With DFT-r2SCAN, we obtain for RbAu3Ge2 (Pmmn) a density of 9.13 g/cm³, a formation energy with respect to competing phases of -6 meV per atom, an E_coh per atom of 3.34 eV atom⁻¹ and a density of states at the Fermi energy of 0.14 per eV per atom.
With DFT-r2SCAN, we obtain for Y2CoSi2 (C2/m) (species: O2) a negative of the reaction energy for O2 uptake of 12.33 eV per molecule and an O2 uptake by weight in the first reaction step of 4.1 %.
With r2SCAN+U, we obtain for orthorhombic FeGaO3 (Pna21) an elastic shear modulus of 77 GPa and a tensile modulus of 203 GPa.
With DFT-r2SCAN, we obtain for Ir2In5 (P63/mmc) a ΔH_f of -0.21 eV atom⁻¹.
With DFT-r2SCAN, we obtain for the (100) surface of A15 Zr3Au a γ_surf of 1.87 J/m^2.
Calculations on orthorhombic CaAl2S4 (Imma) with DFT-r2SCAN yield a ΔH_f of -1.45 eV atom⁻¹.
With DFT-PBEsol, we obtain for Y5UN6 (C2/m) an E_surf for the lowest-energy termination of the most easily formed face of 1.30 J/m^2 and a Φ (lowest-energy face, lowest-energy termination) of 2.08 eV.
Calculations on the (10-11) surface of hexagonal ScMn6Ga2Ge4 (P-6m2) with DFT-r2SCAN yield a γ_surf of 1.34 J/m^2.
With r2SCAN+rVV10, we obtain for rhombohedral Lu6WO12 (R-3) a ΔH_f of -3.66 eV atom⁻¹.
With r2SCAN+D4, we obtain for orthorhombic CdSiAsP (I212121) a density of 4.59 g/cm³ and a formation energy with respect to competing phases of 6 meV per atom.
With DFT-r2SCAN, we obtain for AgCuZnSiTe4 (I-4) a density of 5.70 g/cm³, a formation energy with respect to competing phases of 26 meV per atom and an E_coh per atom of 2.96 eV atom⁻¹.
With DFT-r2SCAN, we obtain for Mg8FeIn7F40 (C2) a density of 4.16 g/cm³, a formation energy with respect to competing phases of 28 meV per atom and an E_coh per atom of 4.46 eV atom⁻¹.
Calculations on the (001) surface of monoclinic Ba2CoO4 (P21/c) with the study of adsorption in HSE06 (starting from r2SCAN's structures) yield a HSE06 adsorption energy of NH3 of -0.60 eV.
Calculations on triclinic Hg16Cd15ReO16Se16 (P1) with DFT-r2SCAN yield a cell volume per atom of 21.8 Å³/atom.
With DFT-r2SCAN, we obtain for trigonal Sc9Al3O2 (P-3m1) a max. atomic moment of 0.24 μB, a μ_0M of 0.17 T, a spin polarization ratio at the Fermi energy (absolute value) of 13 % and a magnetic energy difference ΔE = E_other − E_FM (lowest-energy other order) of 6 meV per magnetic atom.
With DFT-r2SCAN, we obtain for the (10-12) surface of hexagonal CaAcAl (P63/mmc) a γ_surf of 0.87 J/m^2.